Simulation summary

BaVSnF6 [P1], neutral Sn_i center, 27-atom cell, from the pure elements
functional: GGA-PBEsol
E_form: 2.96 eV

La8GeTe4S3 [R-3m], neutral V_S center, 32-atom cell, from the pure elements
functional: PET-OMat-S (machine-learned potential)
E_form: 4.94 eV

Ni3Au3InSn5 [P3m1], neutral V_Ni center (site 2 of 3), 36-atom cell, from the pure elements
functional: MACE-MPA-0 (machine-learned potential)
E_form: 0.69 eV

Li2NiO6I [R3], neutral V_Ni center, 40-atom cell, from the pure elements
functional: GGA-PBEsol
E_form: 3.81 eV

TaPt9Ga2 [P4/mmm], neutral Ga vacancy, 24-atom cell, from the pure elements
functional: GGA-PBEsol
E_form: 2.64 eV

Hf2Pt3Pd3 [P63/mmc], neutral V_Hf center (site 1 of 2), 32-atom cell, from the pure elements
functional: PET-MAD-S 1.6 (machine-learned potential)
E_form: 5.45 eV

Zr2PtNiGe4 [Pm], neutral V_Pt center, 32-atom cell, from the pure elements
functional: r²SCAN
remark: doubtful: it includes the strain energy of another functional's geometry
E_form: 1.75 eV

La2Pd4ZnAl3 [C222], neutral Zn_Al center (4-fold site), 30-atom cell, from the pure elements
functional: GGA-PBEsol
E_form: 0.53 eV